Computed values

Task: estimate the r2SCAN+rVV10 result for monoclinic Rb2AgU2S6 in C2/m, #12.
Answer: formation energy per atom -1.47 eV/atom

Q: What does r2SCAN meta-GGA give for trigonal Tl2Ba3UO9 in P-3m1, #164?
A: The formation energy per atom is -2.45 eV/atom.

Q: What does r2SCAN meta-GGA give for orthorhombic YbAg2 in Imma, #74?
A: The formation energy per atom is -0.30 eV/atom.

Q: What does r2SCAN meta-GGA give for monoclinic Fe5Al in C2/m, #12?
A: The formation energy per atom is -0.10 eV/atom.

Task: estimate the r2SCAN meta-GGA result for tetragonal Hf5Ga2Sb in I4/mcm, #140.
Answer: formation energy per atom -0.53 eV/atom

Q: What does r2SCAN meta-GGA give for BaNpNbO6 in P-31c?
A: The formation energy per atom is -3.18 eV/atom.

Q: What does r2SCAN+U+rVV10 give for Ca3VCl8 in R-3m?
A: The formation energy per atom is -2.42 eV/atom.

Q: What does r2SCAN meta-GGA give for orthorhombic CsBaZnF6 in Imma, #74?
A: The formation energy per atom is -2.95 eV/atom.

Q: What does r2SCAN+U give for Fe4O3F5 in Cm?
A: The formation energy per atom is -2.18 eV/atom.

Task: estimate the r2SCAN meta-GGA result for monoclinic Ti6VMn2 in C2/m, #12.
Answer: formation energy per atom -0.02 eV/atom

Q: What does r2SCAN meta-GGA give for CeMgGa in P-62m?
A: The formation energy per atom is -0.49 eV/atom.

Task: estimate the r2SCAN meta-GGA result for orthorhombic Ca3Pt in Pnma, #62.
Answer: formation energy per atom -0.64 eV/atom

Task: estimate the r2SCAN+rVV10 result for monoclinic C12H22ClNO4 in P2_1, #4.
Answer: formation energy per atom -0.37 eV/atom

Task: estimate the r2SCAN meta-GGA result for orthorhombic Y3RhPt2GaSn2 in Amm2, #38.
Answer: formation energy per atom -1.12 eV/atom

Q: What does r2SCAN meta-GGA give for monoclinic YCuZn in C2/m, #12?
A: The formation energy per atom is -0.34 eV/atom.

Q: What does r2SCAN meta-GGA give for orthorhombic Hf5ZrIn6 in Cmmm, #65?
A: The formation energy per atom is -0.29 eV/atom.